DFT results

compound	symmetry	case	functional	remark	result
WReN2	P-3m1	-	r²SCAN	-	modulus of rigidity 218 GPa; Young's modulus 552 GPa
SrH2	Fm-3m	-	r²SCAN	-	total magnetic moment per atom 0.00 μB/atom
Ga2TiO4Se	C2	-	r²SCAN+U+rVV10	-	maximum on-site magnetic moment 0.65 Bohr magnetons; magnetisation μ0M 0.00 T; ferromagnetic stabilization energy relative to the lowest competing magnetic order -6 meV per magnetic atom
MnCo5Al6	Cmmm	(132) facet	r²SCAN	-	surface energy σ 2.09 J/m^2
Ca2VO3	P-3m1	-	r²SCAN+U	-	E_form -2.90 eV per atom
SrTiO	P-3m1	-	r²SCAN	-	cell volume per atom 17.6 Å3/atom
La4Zn5P	Immm	-	r²SCAN	-	mass density 6.13 g cm⁻³; decomposition energy (negative if stable) 100 meV per atom; E_coh 3.22 eV per atom; DOS at EF 0.62 per eV per atom
ZrTi2O5	P21/c	-	r²SCAN+U	-	maximum on-site magnetic moment 0.65 Bohr magnetons; ferromagnetic stabilization energy relative to the lowest competing magnetic order -14 meV per magnetic atom
Zr3Co2Pd2Sn3	I-4m2	-	r²SCAN	-	mass density 8.36 g cm⁻³; decomposition energy (negative if stable) 45 meV per atom; E_coh 5.08 eV per atom; DOS at EF 0.17 per eV per atom
Sr2NbMoO6	I4/m	-	HSE06	-	total magnetic moment per atom 0.00 μB/atom
Ni3AlSn	P-3m1	-	r²SCAN	-	cell volume per atom 13.6 Å3/atom
SrLaFe3O7	P21	-	r²SCAN+U	-	E_form -2.40 eV per atom
LiInPo2	P-4m2	-	r²SCAN	-	cell volume per atom 36.0 Å3/atom
LaYMgO4	P4/nmm	-	r²SCAN	-	E_form -3.20 eV per atom
Pa2W3Si4	P21/c	-	r²SCAN	-	relative excess of N(E) just below EF over N(E) just above 0.00 %; smaller of the densities of states just below and just above the Fermi level 0.80 per eV per atom
B8O3S6	C2	(11-2) facet	r²SCAN+rVV10	-	surface energy σ 0.55 J/m^2
Ir2MoO7	P21	-	r²SCAN+rVV10	the magnetic order is undecided	total magnetic moment per atom 0.01 μB/atom
NbGe5	Cmcm	-	r²SCAN	-	E_form 0.05 eV per atom
Ga2TiS5	Pmma	non-spin-polarized	r²SCAN+rVV10	-	calculated minimum vertical gap between the valence and conduction bands 0.18 eV
KLi3ThO4	P21/m	-	r²SCAN	-	total magnetic moment per atom 0.00 μB/atom
WCo3	P-6m2	(11-24) facet	r²SCAN	-	electron work function 4.48 eV
BiTi2O5	P-1	-	r²SCAN+U+rVV10	-	cell volume per atom 12.8 Å3/atom
CrWO3	R-3	-	r²SCAN+U	-	total magnetic moment per atom 0.00 μB/atom
Mn5Si3C	P63/mcm	(21-32) facet	r²SCAN	-	electron work function 4.40 eV